Computed values

At the HSE06 level, Mo3CAs [Cmcm] shows a calculated band gap Eg of 0.00 eV.